Relaxed structures from a DFT study of Ru (Fm-3m); in shear on (001) along [100]

They can include metastable forms, forms that only their symmetry keeps from distorting, and reference structures, such as a clean host or a free molecule. Many lattices were held, and may come from another functional.

The crystal (Ru), relaxed in r2SCAN with its shear strain held at 1.4% and its other strains free:
{"group": "Immm", "cell": {"a": 2.658, "b": 2.695, "c": 3.784}, "sites": [["Ru", "2a", 0, 0, 0]]}

The crystal (Ru), relaxed in r2SCAN with its shear strain held at 3.5% and its other strains free:
{"group": "C2/m", "cell": {"a": 3.785, "b": 3.782, "c": 2.632, "beta": 133.93}, "sites": [["Ru", "2a", 0, 0, 0]]}

The crystal (Ru), relaxed in r2SCAN with its shear strain held at 7% and its other strains free:
{"group": "C2/m", "cell": {"a": 3.785, "b": 3.771, "c": 2.596, "beta": 132.7}, "sites": [["Ru", "2a", 0, 0, 0]]}

The crystal (Ru), relaxed in r2SCAN with its shear strain held at 10.5% and its other strains free:
{"group": "C2/m", "cell": {"a": 3.785, "b": 3.753, "c": 2.566, "beta": 131.31}, "sites": [["Ru", "2a", 0, 0, 0]]}

The crystal (Ru), relaxed in r2SCAN with its shear strain held at 14% and its other strains free:
{"group": "C2/m", "cell": {"a": 3.788, "b": 3.735, "c": 2.54, "beta": 129.89}, "sites": [["Ru", "2a", 0, 0, 0]]}

The crystal (Ru), relaxed in r2SCAN with its shear strain held at 17.5% and its other strains free:
{"group": "C2/m", "cell": {"a": 3.793, "b": 3.714, "c": 2.52, "beta": 128.39}, "sites": [["Ru", "2a", 0, 0, 0]]}

The crystal (Ru), relaxed in r2SCAN with its shear strain held at 24.5% and its other strains free:
{"group": "C2/m", "cell": {"a": 3.814, "b": 3.623, "c": 2.508, "beta": 125.13}, "sites": [["Ru", "2a", 0, 0, 0]]}

The crystal (Ru), relaxed in r2SCAN with its shear strain held at 22.75% and its other strains free:
{"group": "C2/m", "cell": {"a": 3.805, "b": 3.661, "c": 2.505, "beta": 125.99}, "sites": [["Ru", "2a", 0, 0, 0]]}

The crystal (Ru), relaxed in r2SCAN with its shear strain held at 21% and its other strains free:
{"group": "C2/m", "cell": {"a": 3.8, "b": 3.68, "c": 2.508, "beta": 126.81}, "sites": [["Ru", "2a", 0, 0, 0]]}

The crystal (Ru), relaxed in r2SCAN with its shear strain held at 23.63% and its other strains free:
{"group": "C2/m", "cell": {"a": 3.808, "b": 3.643, "c": 2.506, "beta": 125.55}, "sites": [["Ru", "2a", 0, 0, 0]]}

The crystal (Ru), relaxed in r2SCAN with its shear strain held at 21.89% and its other strains free:
{"group": "C2/m", "cell": {"a": 3.803, "b": 3.669, "c": 2.506, "beta": 126.39}, "sites": [["Ru", "2a", 0, 0, 0]]}

The crystal (Ru), relaxed in PBEsol with its shear strain held at 1.4% and its other strains free:
{"group": "Immm", "cell": {"a": 2.647, "b": 2.684, "c": 3.769}, "sites": [["Ru", "2a", 0, 0, 0]]}

The crystal (Ru), relaxed in PBEsol with its shear strain held at 3.5% and its other strains free:
{"group": "C2/m", "cell": {"a": 3.769, "b": 3.766, "c": 2.622, "beta": 133.92}, "sites": [["Ru", "2a", 0, 0, 0]]}

The crystal (Ru), relaxed in PBEsol with its shear strain held at 7% and its other strains free:
{"group": "C2/m", "cell": {"a": 3.77, "b": 3.755, "c": 2.585, "beta": 132.69}, "sites": [["Ru", "2a", 0, 0, 0]]}

The crystal (Ru), relaxed in PBEsol with its shear strain held at 10.5% and its other strains free:
{"group": "C2/m", "cell": {"a": 3.771, "b": 3.736, "c": 2.556, "beta": 131.32}, "sites": [["Ru", "2a", 0, 0, 0]]}

The crystal (Ru), relaxed in PBEsol with its shear strain held at 14% and its other strains free:
{"group": "C2/m", "cell": {"a": 3.775, "b": 3.718, "c": 2.53, "beta": 129.91}, "sites": [["Ru", "2a", 0, 0, 0]]}

The crystal (Ru), relaxed in PBEsol with its shear strain held at 17.5% and its other strains free:
{"group": "C2/m", "cell": {"a": 3.78, "b": 3.696, "c": 2.51, "beta": 128.42}, "sites": [["Ru", "2a", 0, 0, 0]]}

The crystal (Ru), relaxed in PBEsol with its shear strain held at 24.5% and its other strains free:
{"group": "C2/m", "cell": {"a": 3.806, "b": 3.599, "c": 2.499, "beta": 125.23}, "sites": [["Ru", "2a", 0, 0, 0]]}

The crystal (Ru), relaxed in PBEsol with its shear strain held at 22.75% and its other strains free:
{"group": "C2/m", "cell": {"a": 3.795, "b": 3.639, "c": 2.495, "beta": 126.06}, "sites": [["Ru", "2a", 0, 0, 0]]}

The crystal (Ru), relaxed in PBEsol with its shear strain held at 21% and its other strains free:
{"group": "C2/m", "cell": {"a": 3.789, "b": 3.66, "c": 2.498, "beta": 126.87}, "sites": [["Ru", "2a", 0, 0, 0]]}

The crystal (Ru), relaxed in PBEsol with its shear strain held at 23.63% and its other strains free:
{"group": "C2/m", "cell": {"a": 3.799, "b": 3.621, "c": 2.496, "beta": 125.63}, "sites": [["Ru", "2a", 0, 0, 0]]}

The crystal (Ru), relaxed in PBEsol with its shear strain held at 21.89% and its other strains free:
{"group": "C2/m", "cell": {"a": 3.792, "b": 3.648, "c": 2.497, "beta": 126.45}, "sites": [["Ru", "2a", 0, 0, 0]]}

The crystal (Ru), relaxed in RPBE with its shear strain held at 1.4% and its other strains free:
{"group": "Immm", "cell": {"a": 2.689, "b": 2.727, "c": 3.829}, "sites": [["Ru", "2a", 0, 0, 0]]}

The crystal (Ru), relaxed in RPBE with its shear strain held at 3.5% and its other strains free:
{"group": "C2/m", "cell": {"a": 3.829, "b": 3.826, "c": 2.663, "beta": 133.93}, "sites": [["Ru", "2a", 0, 0, 0]]}

The crystal (Ru), relaxed in RPBE with its shear strain held at 7% and its other strains free:
{"group": "C2/m", "cell": {"a": 3.83, "b": 3.816, "c": 2.626, "beta": 132.7}, "sites": [["Ru", "2a", 0, 0, 0]]}

The crystal (Ru), relaxed in RPBE with its shear strain held at 10.5% and its other strains free:
{"group": "C2/m", "cell": {"a": 3.831, "b": 3.797, "c": 2.596, "beta": 131.33}, "sites": [["Ru", "2a", 0, 0, 0]]}

The crystal (Ru), relaxed in RPBE with its shear strain held at 14% and its other strains free:
{"group": "C2/m", "cell": {"a": 3.835, "b": 3.778, "c": 2.571, "beta": 129.92}, "sites": [["Ru", "2a", 0, 0, 0]]}

The crystal (Ru), relaxed in RPBE with its shear strain held at 17.5% and its other strains free:
{"group": "C2/m", "cell": {"a": 3.842, "b": 3.756, "c": 2.551, "beta": 128.43}, "sites": [["Ru", "2a", 0, 0, 0]]}

The crystal (Ru), relaxed in RPBE with its shear strain held at 24.5% and its other strains free:
{"group": "C2/m", "cell": {"a": 3.877, "b": 3.65, "c": 2.543, "beta": 125.29}, "sites": [["Ru", "2a", 0, 0, 0]]}

The crystal (Ru), relaxed in RPBE with its shear strain held at 22.75% and its other strains free:
{"group": "C2/m", "cell": {"a": 3.859, "b": 3.696, "c": 2.537, "beta": 126.08}, "sites": [["Ru", "2a", 0, 0, 0]]}

The crystal (Ru), relaxed in RPBE with its shear strain held at 21% and its other strains free:
{"group": "C2/m", "cell": {"a": 3.853, "b": 3.72, "c": 2.539, "beta": 126.9}, "sites": [["Ru", "2a", 0, 0, 0]]}
